compound	case	theory	remark	result
bare W(110)	reaction Hf(NMe2)4 → Hf(NMe2)3* + NMe2* (Hf(NMe2)4 = tetrakis(dimethylamido)hafnium) at a full inhibitor layer of benzenethiol (bound by PhSH → C6H5* + S* + ½ H2; 2.0 per nm²), 1.48 nm² cell, gas at 10 Pa	transition-state theory on r²SCAN+rVV10	not checked against measurements; the inhibitors move aside, over an unknown barrier; with estimated vibrations	log10 of the frequency factor for reaction of the adsorbed molecule in s⁻¹ at 250 °C 8.2; log10(k/s⁻¹) from the adsorbed state at 250 °C -3.3
the gas-phase protolysis MoOF4 + HI → MoOF3I + HF	-	CCSD(T)//ωB97X-D3(BJ)	the same calculation in ωB97M-V missed its lab check on activation energies; part of the path wasn't followed, so the barrier may be higher; its basis overbinds saddles with such heavy atoms, so the barrier is probably too low	singlet TS enthalpy relative to isolated reactants (T = 298 K) 50.5 kJ/mol